Calculated properties

According to r2SCAN+U, Ge2NiO6Zn (space group R3, rhombohedral) has a shear modulus of 87 GPa and a Young's modulus of 229 GPa.
According to r²SCAN, As4In4Rb (space group P-3m1, trigonal) has a shear modulus of 19 GPa and a Young's modulus of 49 GPa.
At the r2SCAN+rVV10 level, Cl2Cs4Se (space group Cmmm, orthorhombic) shows a shear modulus of 4 GPa and a Young's modulus of 9 GPa.
At the r²SCAN level, FeNiSb2Zr2 (space group I-42d, tetragonal) shows a shear modulus of 81 GPa and a Young's modulus of 204 GPa.
According to r²SCAN, lead hafnium oxide (space group R3c, rhombohedral) has a shear modulus of 66 GPa and a Young's modulus of 161 GPa.
According to r2SCAN+U, Fe2NaO4Pt (space group P-3m1, trigonal) has a shear modulus of 76 GPa and a Young's modulus of 196 GPa.
At the r2SCAN+U level, Zn4MoO5 (space group P42/mmc) shows a shear modulus of 39 GPa and a Young's modulus of 108 GPa.
At the r2SCAN+U level, Mn23SbO48 (space group Cmmm) shows a shear modulus of 119 GPa and a Young's modulus of 307 GPa.